DFT results

* amorphous InGaZnO4 (cooled at 3 K/ps), metal with a share of the trapped electrons at interstitial H (charge -1; with two electrons trapped on metals): r2SCAN ΔSCF (remark: not checked against measurements; a learned potential made the glass; without the cell's charged background, about 0.2 eV higher per unit of positive charge; some sites may ionize in a larger cell; most sites include a lasting rearrangement of the glass; most sites are probably less stable than at charge +1) mean Ga 2p core-level binding-energy shift over 10 Ga sites (relative to the Ga mean in the defect-free film) -0.44 eV, lower end of the range of Ga 2p binding-energy shifts ΔEb at 10 Ga sites (zero at the Ga mean of the film without defects) -1.09 eV, Ga 2p chemical shift with respect to the average Ga 2p binding energy in the defect-free film, highest of 10 sites where that atom is gallium -0.07 eV, mean Zn 2p core-level binding-energy shift over 5 Zn sites (relative to the Zn mean in the defect-free film) 0.01 eV, lower end of the range of Zn 2p binding-energy shifts ΔEb at 5 Zn sites (zero at the Zn mean of the film without defects) -0.18 eV, Zn 2p chemical shift with respect to the average Zn 2p binding energy in the defect-free film, highest of 5 sites where that atom is zinc 0.12 eV